DFT results

Li$_{2}$InGaS$_{4}$ (I-4) / r²SCAN+D3(BJ)-ATM / hole eff. mass (directional harmonic avg.): 0.711 m₀
Li$_{6}$AsO$_{5}$I (F-43m) / PBEsol (remark: doubtful) / hole eff. mass (directional harmonic avg.): 2.558 m₀
LiCa$_{2}$PO (P4/mmm) / PBEsol / hole eff. mass (directional harmonic avg.): 0.163 m₀ / G$_{Hill}$: 56.98 GPa / E$_{Hill}$: 135.2 GPa / c$_{11}$: 165.0 GPa / c$_{12}$: 35.89 GPa
MgZnSi2P4 (I-4) / HLE16 / hole eff. mass (directional harmonic avg.): 0.431 m₀
SrZrP$_{2}$O$_{8}$ (C2/m) / r²SCAN+D3(BJ) (remark: doubtful) / hole eff. mass (directional harmonic avg.): 5.499 m₀
RbNaCa2P2 (P4mm) / MS1 / hole eff. mass (directional harmonic avg.): 0.929 m₀
Ba$_{4}$SSe$_{3}$ (Pmmm) / WC / hole eff. mass (directional harmonic avg.): 0.452 m₀
Be$_{2}$Si$_{2}$PSb$_{3}$ (C2) / r2SCAN / hole eff. mass (directional harmonic avg.): 0.217 m₀
TiSnSe$_{4}$ (P222$_{1}$) / PBEsol / hole eff. mass (directional harmonic avg.): 1.101 m₀ / G$_{Hill}$: 8.41 GPa / E$_{Hill}$: 21.34 GPa / Hill-averaged Poisson ratio: 0.268 / polycrystalline longitudinal sound velocity: 2.368 km/s
CdPb$_{3}$Te$_{4}$ (Pmm2) / v2-sregTM / hole eff. mass (directional harmonic avg.): 0.131 m₀
YLiO$_{2}$ (R-3m) / WC / hole eff. mass (directional harmonic avg.): 1.328 m₀
Sc$_{4}$S$_{3}$O$_{3}$ (C2) / BLYP / hole eff. mass (directional harmonic avg.): 0.698 m₀
Rb$_{3}$Ag$_{3}$Sb$_{2}$ (R-3m) / PBEsol+D3 / hole eff. mass (directional harmonic avg.): 0.678 m₀
Li$_{2}$BaSnTe$_{2}$Se$_{2}$ (Fmm2) / r2SCAN / hole eff. mass (directional harmonic avg.): 0.683 m₀ / G$_{Hill}$: 14.33 GPa / E$_{Hill}$: 36.70 GPa / Hill-averaged Poisson ratio: 0.281 / polycrystalline longitudinal sound velocity: 3.181 km/s
BeZn$_{3}$S$_{4}$ (I-42m) / SG4 / hole eff. mass (directional harmonic avg.): 0.422 m₀ / G$_{Hill}$: 39.14 GPa / E$_{Hill}$: 101.5 GPa / c$_{11}$: 116.8 GPa / c$_{12}$: 66.49 GPa
LiHg2GaTe4 (I-42m) / mBJ / hole eff. mass (directional harmonic avg.): 0.271 m₀
PdGeS4 (P2/m) / r2SCAN (remark: doubtful) / hole eff. mass (directional harmonic avg.): 0.730 m₀
InGaBSb$_{3}$ (Cc) / r2SCAN / hole eff. mass (directional harmonic avg.): 0.111 m₀
AgCuSc$_{2}$S$_{4}$ (I-42m) / SOGGA11 / hole eff. mass (directional harmonic avg.): 1.327 m₀
Cd$_{2}$TiSe$_{2}$S$_{2}$ (Fmm2) / r2SCAN / hole eff. mass (directional harmonic avg.): 0.892 m₀
CaZrSn$_{2}$O$_{7}$ (C2) / PBEsol (remark: doubtful) / hole eff. mass (directional harmonic avg.): 4.216 m₀
CuAgCdGeS3Se (P1) / r2SCAN / hole eff. mass (directional harmonic avg.): 0.313 m₀ / maximum zone-centre vibrational frequency of the computational cell: 361.1 cm⁻¹ / mixing energy relative to Ag$_{2}$CdGeS$_{3}$Se and Cu$_{2}$CdGeS$_{3}$Se in the Cm structure: 1.444 meV atom⁻¹
Pb2OSe (I-42d) / r2SCAN / hole eff. mass (directional harmonic avg.): 0.594 m₀
KSrAs (F-43m) / LDA / hole eff. mass (directional harmonic avg.): 1.157 m₀ / G$_{Hill}$: 14.47 GPa / E$_{Hill}$: 37.34 GPa / c$_{11}$: 55.10 GPa / c$_{12}$: 16.91 GPa